Crystal; System; Functional; Remark; Rh 3d5/2 core-electron binding energy (CEBE) from E_F on a scale anchored to one measured line [eV]; Rh 3d5/2 CLS relative to the substrate component [eV]
adsorbate-free Rh (111) facet; "surface Rh atom (bonded to 9 Rh, and to C of the adsorbate; 0.1 Å above the adsorbate-free surface's top heavy atom; one of 2 alike) beside intact adsorbed CF2, coverage 1.01 per nm²"; RPBE ΔSCF on r2SCAN+rVV10 geometries; its lab check passed, but had no case like this; 307.05; -0.17